Computed values

Formula, Symmetry, Theory, Result
NaAcAu2, Fm-3m, r²SCAN, density 10.30 g/cm³; energy above competing phases 37 meV/atom; cohesive energy 3.51 eV/atom; states at Fermi level 0.58 per eV per atom
LiY(SeO4)2, I-4, PBE0, volume 11.6 Å³ per atom